With DFT (PBEsol), we obtain for the InSnBr₃ (101̄1) surface [#148] (film thickness 12.8 Å) a mean nearest-neighbor separation of 2.880 angstrom, a vertical distance between the film's topmost and bottommost nuclei of 11.20 angstrom and a minimum interatomic distance of 2.682 angstrom.

Calculations on Sr2PdCuAs4 [Amm2] with DFT (r2SCAN) yield a computed bandgap energy of 0.00 eV.

Calculations on Mg₄NiCu₂ [#166] with DFT-LDA yield a mean density of states in a window of roughly ±0.4 eV centred on E_F of 0.373 states/eV per atom.

Calculations on neutral V_F in LiF₂H [#194] (32-atom supercell) with DFT (PBEsol) yield a net spin magnetic moment per cell of 1 Bohr magnetons and a largest atomic spin magnetic moment of 0.355 Bohr magnetons.

With hybrid DFT (HSE06), we obtain for a slab model of the (110) surface of ZrTaRu (thickness ≈ 11 Å, Fe substituted for the outermost Ru) a WF of 4.00 eV.

With WC, we obtain for the (10-10) surface of CoPt5 [P-62m] (8.2 Å film) a mean density of states in a window of roughly ±0.2 eV centred on E_F of 1.622 states/eV per atom, a spin polarization near the Fermi level of -17.08 % and a largest atomic spin magnetic moment of 2.082 Bohr magnetons.

Calculations on Ca3Mg2Au3 [P63/mcm] with DFT (PBEsol) yield a mean density of states in a window of roughly ±0.4 eV centred on E_F of 0.544 states/eV per atom.

Calculations on Ir₂Pt [#164] with vdW-DF2 yield a mean density of states in a window of roughly ±0.4 eV centred on E_F of 1.194 states/eV per atom.